Computed values

HSE06 ΔSCF on r2SCAN+rVV10 geometries run on hydroxylated monoclinic HfO₂ (-111) facet with 2.3 terminal OH and 2.3 μ-OH groups per nm², C atom (in C2H5S; bonded to 3 H and C) of the adsorbed product of the step OH* + EtSH → SEt* + H2O, adsorbed at an areal density of 0.76/nm² (remark: not checked against measurements; the product may have lower forms) finished: core-level C 1s binding-energy shift (relative to C bonded to 3 H and C in gaseous EtSH) = -1.23 eV
optB88-vdW//rev-vdW-DF2 run on dissociation of adsorbed SiI₂ into SiI* and I* on Si-terminated C54 TiSi₂(111) (remark: the same calculation in rev-vdW-DF2 missed its lab check) finished: activation barrier from the adsorbed reactant = 0.40 eV, energy of the transition state relative to the gas-phase reactant = -1.78 eV
RPBE run on H₂O adsorption complex on clean Ru(0001), molecular adsorption, coverage 0.99 nm⁻² finished: shortest bond from adsorbate O to surface Ru = 2.40 Å
r²SCAN run on sapphire (Al₂O₃), complex formed by a carbon-on-aluminum substitution and an oxygen self-interstitial, charge +1, C1 symmetry, local vibrational mode: the 2nd highest of 4, shared by the defect's C and O (remark: its lab check passed, but had no case like this) finished: harmonic wavenumber = 1087 cm-1, harmonic wavenumber (¹³C in place of ¹²C at the defect's C) = 1057 cm-1, harmonic wavenumber (¹⁸O in place of ¹⁶O at the defect's O) = 1078 cm-1
PBE0-D3(BJ) on r2SCAN+rVV10 geometries run on glassy SiO₂, reaction Si-O + HCl → Si-Cl + H-O of one molecule with one Si-O bond, attack on Si bonded to 4 O, cleaving one typical 1.62 Å bond to O that bridges 2 Si at 140° (remark: the same calculation in r2SCAN+rVV10 missed its lab check on reaction energies; a learned potential made the glass; the attacked bond doesn't fully break) finished: reaction energy (from the free gas and the empty glass, negative if favourable) = 1.18 eV
HSE06 run on zircon (ZrSiO₄), arsenic-on-oxygen substitution (remark: a further charge may be stable; not checked against measurements) finished: highest stable charge = 5 e, lowest stable charge = -1 e
r²SCAN run on Cl on O's site in amorphous In-Zn oxide (In:Zn = 2:1), at an O site originally bonded to In at 2.10 Å, In at 2.18 Å, In at 2.26 Å, In at 2.26 Å (remark: a learned potential made the glass; not checked against measurements; one site in one model) finished: reaction energy of filling the O vacancy (negative if favourable) (from ½Cl2, charge 0 when empty and +1 when filled, Fermi level at the conduction band minimum) = -3.03 eV, reaction energy of filling the O vacancy (negative if favourable) (from ½Cl2, charge +2 when empty and +1 when filled, Fermi level at the conduction band minimum) = -1.83 eV
DLPNO-CCSD(T)/CBS//B3LYP-D4 plus ωB97M-V/SMD solvation run on Si-C hydrolysis step in acidic wet etching of low-k OSG (modeled by the SiF₃-CH₃ cluster) with aqueous H₃O⁺, 1 further explicit water, etchant at 1 mol/L, associative path (remark: this method missed its lab check; the change with temperature is unreliable; with so few waters the separated reactants lie too high, so the etchant seems too reactive) finished: log10 of the Eyring rate per bond in s⁻¹ (80 °C, 1 mol/L of etchant) = -19.6, log10 of the Eyring rate per bond in s⁻¹ (160 °C, 1 mol/L of etchant) = -15.0
r2SCAN+rVV10 run on a single O adatom on bare β-Si3N4(0001) (remark: the surface is metastable, as it has a lower form) finished: distance to the nearest N atom (at its lowest site) = 1.61 Å, height above the clean surface's outermost atom (at its lowest site) = 0.60 Å, Bader charge (at its lowest site) = -0.95 e, magnitude of its Hirshfeld spin moment (at its lowest site) = 0.00 μB
transition-state theory on optB88-vdW//r2SCAN+rVV10 (no better than guessing on published processes) run on bare Si(100), with buckled dimers (p(2×2)) versus dried amorphous SiO2, with strained, exposed Si and 1.4 free OH per nm², initial uptake of PCl3 with no inhibitor, precursor partial pressure 10 Pa (remark: r2SCAN+rVV10 missed its lab check on sticking probabilities; first steps on ideal surfaces, not a film's selectivity; one patch of a glass that a learned potential made; the limits are for a further step that takes 1 s or no time; the slab has a lower form; this approach missed its lab check on selectivity; uptake on bare Si may be too high) finished: lower limit of log10 of the uptake rate on bare Si over that on dried SiO2 (400 °C) = 4.3, lower limit of log10 of the uptake rate on bare Si over that on dried SiO2 (500 °C) = 4.3, lower limit of log10 of the uptake rate on bare Si over that on dried SiO2 (600 °C) = 4.2, upper limit of log10 of the uptake rate on bare Si over that on dried SiO2 (400 °C) = 6.7, upper limit of log10 of the uptake rate on bare Si over that on dried SiO2 (500 °C) = 8.1, upper limit of log10 of the uptake rate on bare Si over that on dried SiO2 (600 °C) = 8.1
CCSD(T)//ωB97X-D3(BJ) run on AlHF + H channel of gas-phase AlH₂F dissociation (remark: not checked against measurements) finished: bond dissociation energy at 0 K = 3.60 eV
r²SCAN run on a-In-Zn-O (cation ratio In:Zn = 5:1), In atom (bonded to 5 O; 2.68 Å from the defect) at interstitial H (charge -1; as H on metal; nearest metals In at 1.8 Å, In at 2.6 Å, In at 2.7 Å, In at 3.0 Å and In at 3.1 Å) (remark: not checked against measurements; a learned potential made the glass; usually not the lowest form at this charge; without the cell's charged background, about 0.2 eV higher per unit of positive charge; with the core hole its sign may differ) finished: initial-state In 1s binding-energy shift (relative to its element's mean in the defect-free film) = 0.37 eV, initial-state In 1s binding-energy shift (relative to the same atom without the defect) = -0.15 eV
LAK on r2SCAN geometries run on amorphous InGaZnO4 of low density (4.75 g/cm³), O atom (bonded to 2 In and 1 Zn; 3.20 Å from the defect) at an O vacancy holding one H (charge -1; as H on metal; the missing O was bonded to 2 In and 1 Ga; nearest metals Ga at 1.9 Å, In at 2.0 Å, In at 3.1 Å, Zn at 3.1 Å and In at 3.8 Å) (remark: such values missed their lab check; a learned potential made the glass; it may ionize in a larger cell; metals trap two of the electrons, and in HSE06 such forms are almost never as stable as charge +1; the sign means little, as η is near 1) finished: quadrupole coupling C_Q of ¹⁷O = 3.21 MHz
PBEsol run on tetragonal (P42/nmc) HfO2 with Ce on 6.25% of the cation sites, clamped to the polar phase's (111) plane at +1% biaxial strain, in its own lowest orientation, one quasi-random Hf30Ce2O64 cell (remark: the same calculation in r2SCAN+rVV10 missed its lab check; the tetragonal cell is distorted, and is tetragonal only on average) finished: energy relative to the polar Pca21 film = 52.6 meV per formula unit
r2SCAN+rVV10 run on unsupported (010) nanosheet comprising 6 cationic layers of m-ZrO₂ (P21/c), 1 added O (peroxo) per side per 27 Å² cell (remark: not checked against measurements) finished: polar displacement of the cations relative to the anions in the film's middle (in-plane magnitude) = 0.046 Å, polar displacement of the cations relative to the anions in the film's middle (out-of-plane magnitude) = 0.000 Å
CCSD(T)//PBE0-D3(BJ) run on gas-phase reaction Ir(cod)Cp → Ir(cod) + Cp, cod: 1,5-cyclooctadiene (remark: not checked against measurements) finished: reaction enthalpy at 298 K = 484.0 kJ/mol
LAK on r2SCAN geometries run on ZnO:Br (P63mc, [Br] = 2.6×10²¹ cm⁻³, 6.25% of O sites), non-SOC calculation, ordered array of neutral impurities, host at its undoped r2SCAN lattice constants (remark: not checked against measurements; the Fermi level is uncertain) finished: Fermi level above the conduction band edge = 1.661 eV
r2SCAN-D4//ωB97X-D3(BJ) run on gas-phase DEA channel Mn(OAc)₂ + e⁻ → Mn(OAc) + OAc⁻ (remark: not checked against measurements) finished: thermochemical threshold energy at 0 K = 1.58 eV
harmonic transition-state theory on RPBE//rev-vdW-DF2 run on the reaction HI* + O* → OH* + I* on Si-terminated tetragonal MoSi2(112) (remark: the surface itself rearranges) finished: log10 of the forward rate constant in s⁻¹ (200 °C, per site at unit coverages) = 11.6, log10 of the forward rate constant in s⁻¹ (300 °C, per site at unit coverages) = 11.6, log10 of the forward rate constant in s⁻¹ (400 °C, per site at unit coverages) = 11.6, log10 of the backward rate constant in s⁻¹ (300 °C, per site at unit coverages) = -4.6
r2SCAN-D4/SMD//B3LYP-D4 with 12 explicit outer waters run on stepwise complex formation [TeF₅(H₂O)]⁻ + F⁻ ⇌ [TeF₆]²⁻ + H₂O in water (remark: the same calculation in ωB97M-V/SMD missed its lab check; the method's mean absolute error on like measurements is 1.9 log units) finished: log10 of the binding constant at 25 °C = -4.6
r2SCAN-D4/SMD//B3LYP-D4 run on aqueous cleavage of the Si-N bond of Si(OH)2-NH in the ring Si(OH)2NH(SiH2NH) (a cluster model of silicon nitride) by water, 3 additional explicit water molecules, pure water, associative mechanism (remark: this method missed its lab check) finished: Gibbs energy of the reactant complex relative to the separated reactants (25 °C) = 6.8 kJ/mol, Gibbs energy of the first transition state relative to the separated reactants (Si-O forms, 25 °C) = 34.0 kJ/mol, Gibbs energy of the intermediate relative to the separated reactants (adduct, 25 °C) = 22.0 kJ/mol, Gibbs energy of the product complex relative to the separated reactants (25 °C) = -102.3 kJ/mol
r2SCAN+rVV10 run on AlN(10-10), with one NH2 on each top Al and one H on each top N, reaction NH2* + aniline → NHPh* + NH3 (surface group's replacement), 0.93 nm² cell (remark: so low a frequency is only rough) finished: lower bound on the transition state's imaginary frequency = 94 cm-1
transition-state theory on rev-vdW-DF2//r2SCAN+rVV10 run on Mo(110)-(2×1)-O (0.5 ML, threefold hollow sites), reaction H2 → H* + H* (on the surface's metal atoms), cell footprint 1.12 nm², gas pressure set to 10 Pa (remark: r2SCAN+rVV10 missed its lab check on barriers) finished: log10 of the rate constant of the reaction from the adsorbed state in s⁻¹ (250 °C) = 13.0, log10 of the reverse rate constant in s⁻¹ (250 °C) = 5.9, log10 of the reaction probability per collision (250 °C) = -2.5
LDA run on AbA/BcB/CaC-stacked 3-layer WS₂, stacking read from the bottom up, capitals denote anions, electrostatically doped in a symmetric double-gate geometry, carrier temperature 300 K, ions clamped (remark: not checked against measurements) finished: share of the carriers on layer 1 from the bottom with 1×10¹³ electrons per cm² = 0.42, share of the carriers on layer 2 from the bottom with 1×10¹³ electrons per cm² = 0.42, share of the carriers on layer 3 from the bottom with 1×10¹³ electrons per cm² = 0.17, share of the carriers on layer 1 from the bottom with 3×10¹³ electrons per cm² = 0.41, share of the carriers on layer 2 from the bottom with 3×10¹³ electrons per cm² = 0.39, share of the carriers on layer 3 from the bottom with 3×10¹³ electrons per cm² = 0.21